formula; symmetry; system; functional; remark; ΔE_f [eV]
Ba5Ca; P4/mmm; neutral point defect Ca_{i}, 24-atom cell, Ca-rich growth conditions; r2SCAN+SOC; doubtful: it includes the strain energy of another functional's geometry; 1.41